crystal & system & method & energy of the transition state relative to the gas-phase reactant [eV] \\
\hline
surface step N,N,N′,N′-tetramethylethylenediamine* → CH3N(CH3)CH2CHN(CH3)CH3* + H* on Co/Si-terminated CoSi2(110) & tmeda: tetramethylethylenediamine & RPBE//rev-vdW-DF2 & 1.05 \\